Calculated properties

At the r2SCAN meta-GGA level, La6Zn2O10(O2) [Cm] shows a bulk modulus B$_{0}$ of 114 GPa.
According to r2SCAN+U, monoclinic CoTeO$_{4}$ [No. 14] has a bulk modulus B$_{0}$ of 160 GPa.
At the r2SCAN meta-GGA level, orthorhombic Al$_{4}$Ag$_{4}$Y$_{3}$ [No. 71] shows a bulk modulus B$_{0}$ of 82 GPa.
At the r2SCAN meta-GGA level, Sc3Rh4Ga [R-3m] shows a bulk modulus B$_{0}$ of 163 GPa.
At the r2SCAN meta-GGA level, rhombohedral RuAl$_{31}$O$_{48}$ [No. 146] shows a bulk modulus B$_{0}$ of 256 GPa.
At the r2SCAN meta-GGA level, tetragonal Al$_{2}$ScSi [No. 123] shows a bulk modulus B$_{0}$ of 92 GPa.
At the r2SCAN meta-GGA level, rhombohedral Sn$_{2}$Ti$_{5}$N$_{3}$ [No. 166] shows a bulk modulus B$_{0}$ of 165 GPa.
At the r2SCAN+rVV10 level, monoclinic BiIn$_{3}$Se [No. 11] shows a bulk modulus B$_{0}$ of 28 GPa.
At the r2SCAN meta-GGA level, orthorhombic CoZrPa [No. 70] shows a bulk modulus B$_{0}$ of 130 GPa.
According to r2SCAN+rVV10, monoclinic Bi$_{6}$AgS$_{9}$ [No. 12] has a bulk modulus B$_{0}$ of 51 GPa.
At the r2SCAN meta-GGA level, orthorhombic AgTi$_{3}$N [No. 63] shows a bulk modulus B$_{0}$ of 154 GPa.
At the r2SCAN meta-GGA level, monoclinic VTi$_{5}$C$_{3}$ [No. 12] shows a bulk modulus B$_{0}$ of 154 GPa.
According to r2SCAN+rVV10, triclinic CaAs$_{2}$P [No. 2] has a bulk modulus B$_{0}$ of 52 GPa.
According to r2SCAN meta-GGA, monoclinic TiAl$_{4}$O$_{8}$ [No. 12] has a bulk modulus B$_{0}$ of 186 GPa.
At the r2SCAN+rVV10 level, Ba2S3 [I41md] shows a bulk modulus B$_{0}$ of 40 GPa.
At the r2SCAN meta-GGA level, tetragonal Mo$_{5}$Ta$_{4}$Hf [No. 123] shows a bulk modulus B$_{0}$ of 219 GPa.
At the r2SCAN+U level, tetragonal Cr$_{2}$Ba$_{2}$CsF$_{11}$ [No. 139] shows a bulk modulus B$_{0}$ of 43 GPa.
According to r2SCAN+U, PbV12O30 [P1] has a bulk modulus B$_{0}$ of 71 GPa.
At the r2SCAN meta-GGA level, orthorhombic TiTl$_{2}$O$_{3}$ [No. 62] shows a bulk modulus B$_{0}$ of 26 GPa.
At the r2SCAN meta-GGA level, orthorhombic Al$_{2}$InN$_{3}$ [No. 36] shows a bulk modulus B$_{0}$ of 186 GPa.
At the r2SCAN+rVV10 level, orthorhombic Cs$_{2}$Te [No. 62] shows a bulk modulus B$_{0}$ of 9 GPa.
At the r2SCAN meta-GGA level, gamma-tungsten oxide (W$_{18}$O$_{49}$) shows a bulk modulus B$_{0}$ of 213 GPa.
According to r2SCAN meta-GGA, triclinic Fe$_{13}$Ge$_{2}$ [No. 2] has a bulk modulus B$_{0}$ of 163 GPa.
At the r2SCAN meta-GGA level, monoclinic Sn$_{4}$C$_{2}$O$_{12}$P$_{2}$ [No. 14] shows a bulk modulus B$_{0}$ of 19 GPa.
According to r2SCAN meta-GGA, hexagonal Cu$_{4}$Hf$_{3}$Si$_{2}$ [No. 189] has a bulk modulus B$_{0}$ of 160 GPa.
According to r2SCAN meta-GGA, monoclinic Pt$_{2}$NiLiO$_{6}$ [No. 12] has a bulk modulus B$_{0}$ of 73 GPa.
According to r2SCAN+rVV10, orthorhombic Ga$_{2}$Mg$_{5}$La [No. 71] has a bulk modulus B$_{0}$ of 51 GPa.
At the r2SCAN meta-GGA level, orthorhombic WNbB [No. 63] shows a bulk modulus B$_{0}$ of 292 GPa.
According to r2SCAN+rVV10, K2NiF4-type Ca2GeO4 [I4/mmm] has a bulk modulus B$_{0}$ of 160 GPa.
According to r2SCAN+rVV10, hexagonal Zr$_{5}$Sb$_{3}$Se [No. 193] has a bulk modulus B$_{0}$ of 121 GPa.
According to r2SCAN+rVV10, Sr2GeSiAs4 [I-4] has a bulk modulus B$_{0}$ of 50 GPa.
According to r2SCAN meta-GGA, trigonal Co$_{2}$Si$_{3}$ [No. 164] has a bulk modulus B$_{0}$ of 211 GPa.